First-principles data

crystal & symmetry & case & method & remark & result \\
\hline
orthorhombic MnZnF$_{4}$ & Pnc2, #30 & - & DFT (PBEsol) & not the ground state; doubtful & hole effective mass m$_{h}$* harmonically averaged over directions 3.276 m_0 \\
rhombohedral CuInSi$_{2}$O$_{6}$ & R3, #146 & -0.5% biaxial strain parallel to (0001) & evGW0@r2SCAN & - & theoretical lowest direct bandgap 2.753 eV \\